DFT results

| Compound | Space group | Method | MAE density [MJ/m³] | Magnetocrystalline anisotropy (MCA) [meV per magnetic atom] |
|---|---|---|---|---|
| CrTl2Cl5 | P4/mmm | r2SCAN with spin–orbit coupling | -0.010 | -0.014 |
| Y6MnGa2 | P-62m | r2SCAN with spin–orbit coupling | -0.0001 | -0.0001 |
| Co3TaTi2 | Imma | r2SCAN with spin–orbit coupling | 0.34 | 0.059 |
| Ga2Co2La3 | Immm | r2SCAN with spin–orbit coupling | 0.17 | 0.088 |